Simulation summary

amorphous SiO2 with 4.1 OH per nm², gain peak (mostly the wag of CH2 bonded to two C) in the infrared difference spectrum (after less before, reacting groups only, field normal to the surface, 20 cm-1 line width) of the step O-H* + O-Si(nPr)Cl2* → (O)2Si(nPr)Cl* + HCl (earlier: Si(nPr)Cl3 binds at O-H and loses Cl as HCl), 1.5 nm² cell / r2SCAN+rVV10 (remark: not checked against measurements; one small patch, and a learned potential made the glass; the product may have lower forms) / infrared intensity per cell of a single line as high as the gain peak: 1.3 km/mol
clean (111) surface of aluminum, gain peak (mostly the antisymmetric C-H stretch of CH3 bonded to N; the 3rd highest in wavenumber of 5 such) in the infrared difference spectrum (after less before, reacting groups only, field normal to the surface, 20 cm-1 line width) of the step Hf(NMe2)4 → Hf(NMe2)3* + NMe2*, cell area 1.1 nm² / r2SCAN+rVV10 (remark: not checked against measurements; the product may have lower forms) / infrared intensity per cell of a single line as high as the gain peak: 22 km/mol